First-principles data

* monoclinic HfO2 [P21/c], interstitial O next to interstitial O, charge +1, spin 1/2, about C1 symmetry, nucleus: Hf with 8 O at 2.04 to 2.82 Å, 2.82 Å from the atom with the most spin: DD-PBE0 on HSE06 geometries (remark: the isotropic part lacks core polarization) isotropic ¹⁷⁷Hf hyperfine coupling a 5.62 MHz, axial ¹⁷⁷Hf hyperfine coupling b (A∥ = a + 2b) 2.17 MHz
* β-molybdenum monoboride, J ∥ [10-1] on (111), single crystal, Fuchs-Sondheimer-type diffuse surfaces with p = 0: r²SCAN + a Boltzmann size-effect model (remark: not checked against measurements; its bulk resistivity comes from a calculation that missed its lab check) thin-film resistivity at 295 K (5 nm thick) 19.5 μΩ cm, thin-film resistivity at 295 K (10 nm thick) 16.3 μΩ cm, thin-film resistivity at 295 K (20 nm thick) 14.7 μΩ cm
* clean C54-TiSi2(001), Ta atom (in Cl4Ta; bonded to 4 Cl, and to 2 Si and 2 Ti of the surface) of reacted TaCl5 (split into Cl4Ta (on Si and Ti) and Cl (on Ti)), areal coverage of 0.64 per square nanometer: r²SCAN ΔSCF on r²SCAN+rVV10 geometries (remark: not checked against measurements; the thin slab distorts; the surface is metastable, as it has a lower form; other products may be lower; less sure for a transition metal in a compound) core-level Ta 4f7/2 binding-energy shift (relative to Ta bonded to 5 Cl in gaseous TaCl5, after adding the adsorbate-free surface's work function) -6.50 eV, initial-state part of the Ta 4f7/2 shift (relative to Ta bonded to 5 Cl in gaseous TaCl5, after adding the adsorbate-free surface's work function) -3.31 eV, final-state (screening) part of the Ta 4f7/2 shift (relative to Ta bonded to 5 Cl in gaseous TaCl5, after adding the adsorbate-free surface's work function) -3.19 eV
* reaction Rh(cod)Cp(g) + 1/2 CH3OH(g) → Rh(s) + cod(g) + CpH(g) + 1/2 HCHO(g), cod: 1,5-cyclooctadiene: RPBE//rev-vdW-DF2 (remark: this method missed its lab check, putting depositions too far uphill) electronic reaction energy 0.50 eV, reaction free energy with each gas at 1 bar (200 °C) -0.48 eV, reaction free energy with each gas at 1 bar (300 °C) -0.67 eV, reaction free energy with each gas at 1 bar (400 °C) -0.85 eV
* amorphous SiO2 surface with an OH density of 4.1 nm⁻², reaction O-H* + (O)2HfCl2* → (O)3HfCl* + HCl (later ligand exchange; following O-H* + HfCl4 → O-HfCl3* + HCl and then O-H* + O-HfCl3* → (O)2HfCl2* + HCl; the grafted Hf is bonded to two O and one OH of the surface), 1.45 nm² surface cell: HSE06-D3(BJ)//r²SCAN+rVV10 (remark: not checked against measurements; one patch of a glass that a learned potential made) reaction energy (to the separated products) 1.30 eV, reaction energy (to the adsorbed products, before desorption) 0.71 eV, desorption energy of the gaseous product 0.59 eV
* a-InGaZnO4, O atom (neighbours Ga at 1.81 Å (which has 4 O), Zn at 1.93 Å (4 O), Zn at 2.00 Å (4 O)), quenched sample no. 7, free of defects, convolved with a 1 eV broadening function, energies calibrated on the observed peak of ZnO: r²SCAN with a full core hole (remark: not checked against measurements; a learned potential made the glass) peak cross-section of the O K-edge absorption (1st of 2 peaks) 1.22 Mb, peak cross-section of the O K-edge absorption (2nd of 2 peaks) 0.41 Mb
* wurtzite-phase ZnO(0001) ALD starting surface with 5.6 bridging hydroxyls (OH) per nm², reaction O-ZnEt* + N2O → O-Zn(OEt)* + N2 (oxidant's insertion; following O-H* + ZnEt2 → O-ZnEt* + C2H6; the grafted Zn is bonded to one O and one OH of the surface), 1.08 nm² surface cell: RPBE//r²SCAN+rVV10 (remark: not checked against measurements; the polar slab has an unscreened field) adsorption energy before reaction (negative if bound) 0.30 eV, reaction energy (from the separated reactants to the separated products) -2.28 eV, reaction energy (from the separated reactants to the adsorbed products, before desorption) -2.12 eV, desorption energy of the gaseous product -0.16 eV
* monoclinic zirconia [P2_1/c], F interstitial: hybrid DFT (HSE06) (remark: a lower state may be missing; the guest may have taken a host atom's site; the host's gap may be too narrow; this method missed its lab check) transition level above valence band (+3/+1) 0.84 eV, transition level below conduction band (+3/+1) 4.43 eV, transition level above valence band (+1/-1) 1.91 eV, transition level below conduction band (+1/-1) 3.36 eV
* V(O)H + H⁺ + 2e⁻ channel in the electron ionization of gas-phase V(O)H2: CCSD(T)//ωB97X-D3(BJ) (remark: not checked against measurements; some of this molecule's thresholds have a large triples correction) thermochemical threshold energy at 0 K 16.16 eV
* clean RuAl(110), Si atom (in C4H12N2Si; bonded to 2 N, and to 2 Ru and Al of the surface) of reacted SiH2(NMe2)2 (split into C4H12N2Si (on Al and Ru) and 2 × H (on Ru)), areal coverage of 1.00 per square nanometer: PBEsol ΔSCF on r²SCAN+rVV10 geometries (remark: its lab check passed, but had no case like this; other products may be lower) core-level Si 2p3/2 binding energy (from the Fermi level, calibrated to one measured line) 100.06 eV
* interstitial oxygen in amorphous gallium zinc oxide (Ga:Zn = 1:1), at a site where it rests at charge 0 as a peroxide ion, with O bonded to Zn at 1.99 Å, Ga at 2.01 Å, and O bonded to Ga at 1.89 Å, Fermi level at the conduction band minimum, against ½O2: DFT (r2SCAN) (remark: a learned potential made the glass; not checked against measurements, and a related check on crystals missed; one site in one model; includes a lasting rearrangement of the glass) formation energy (charge -2) -1.46 eV
* reaction Ni(CH2CHCH2)(Cp)* → Ni(CH2CHCH2)* + (Cp)* on Ni(111): RPBE//rev-vdW-DF2 (remark: the saddle is mainly another motion than the bond's breaking) energy of the transition state relative to the gas-phase reactant 1.32 eV